Calculated properties

Within r²SCAN, Cu3In2ScO6 (C2/m) is found to have a mean distance between the scandium site and the 6 closest atoms of 2.130 Å.
K2ScInO4 (P2/m) was studied in r²SCAN, where its mean distance between the scandium site and the 6 closest atoms equals 2.163 Å.
Within r²SCAN, monoclinic ScYTl2Te3S (Pm) is found to have a mean distance between the scandium site and the 6 closest atoms of 2.910 Å.
Within HSE, monoclinic Sc4Se3STe2 (C2) is found to have a mean distance between the scandium site and the 6 closest atoms of 2.743 Å.